Simulation summary

With HSE06 + SOC, we obtain for electrons in the conduction band of MgHgS2 (space group R3m, rhombohedral) a Seebeck coefficient at 600 K (doping 1e+18 per cm³) of -356 μV/K, a Seebeck coefficient at 600 K (doping 1e+19 per cm³) of -172 μV/K and a Seebeck coefficient at 600 K (doping 1e+20 per cm³) of -54 μV/K.
Calculations on tantala (Ta2O5) (space group Pmmn, orthorhombic) (evaluated at temperature T = 600 K) with r2SCAN meta-GGA yield a median speed (heat carriers along the worst direction) of 2.5 km/s and a median lifetime (heat carriers along the worst direction) of 1.9 ps.
With r2SCAN + SOC, we obtain for holes in thallium chloroplatinate (Tl2PtCl6) (space group Fm-3m, cubic) a Seebeck coefficient at 900 K (doping 1e+18 per cm³) of 816 μV/K, a Seebeck coefficient at 900 K (doping 1e+19 per cm³) of 620 μV/K, a Seebeck coefficient at 900 K (doping 1e+20 per cm³) of 422 μV/K and a Seebeck coefficient at 900 K (doping 1e+21 per cm³) of 220 μV/K.
With r2SCAN meta-GGA, we obtain for YIn(PO4)2 (space group I-4m2) (at 300 K) a frequency below which heat is carried in 100 nm grains (50%) of 93 cm-1 and a frequency below which heat is carried in 100 nm grains (90%) of 233 cm-1.
Calculations on K3Cu2O4 (space group Cmcm, orthorhombic) (evaluated at temperature T = 300 K) with r2SCAN meta-GGA yield a median speed (heat carriers along the best direction) of 2.1 km/s and a median lifetime (heat carriers along the best direction) of 2.0 ps.
With r2SCAN meta-GGA, we obtain for CuWO4 (space group P-1) a rms displacement along one axis at 0 K (Cu) of 0.041 Å, a rms displacement along one axis at 0 K (W) of 0.029 Å and a rms displacement along one axis at 0 K (O) of 0.057 Å.
With r2SCAN+U+rVV10, we obtain for ZnNi2O3(O2) (space group Pmmn, orthorhombic) (remark: has imaginary modes; may be too low, without LO-TO splitting) a highest phonon frequency of 1173 cm-1.
Calculations on electrons in the conduction band of K3Y(BO3)2 (space group Pnnm, orthorhombic) with r2SCAN + SOC yield a highest power factor over relaxation time (300 K) of 3.3 ×10¹⁰ W/(m K² s), a highest power factor over relaxation time (600 K) of 9.0 ×10¹⁰ W/(m K² s) and a highest power factor over relaxation time (900 K) of 16 ×10¹⁰ W/(m K² s).